Simulation summary

r²SCAN+rVV10 on r²SCAN geometries gives one impact of a neutral 50 eV Ar atom on bare Ge(100)-p(2×2) surface with asymmetric dimers (θ = 0°, impact point 0.1 Å from the centre of the largest gap among the topmost atoms, trajectory 1.88 Å from Ge 1.6 Å beneath the top and 0.26 Å from Ge 3.0 Å beneath the top, T = 0 K) (remark: not checked against measurements; not converged with the k-mesh; one trajectory, not a mean; too near zero to tell its sign) a lasting energy change (of the relaxed slab and whatever left it, at rest, over the untouched slab and the free projectile) of 0.30 eV.
HSE06 hybrid DFT gives a near-interfacial H_i defect in a heterostructure of a-Al2O3 on bixbyite In2O3(001) (depth of 4.9 Å in amorphous Al2O3 from interface 2, 1 O neighbor(s) in charge state +1, 2 Al neighbor(s) in charge state -1) (remark: one site in one model; its depth differs with its charge) a length of the H atom's shortest bond, to Al (charge state -1) of 1.749 Å and an intrinsic atomic orbital (IAO) charge of the H atom (charge state -1) of -0.26 e.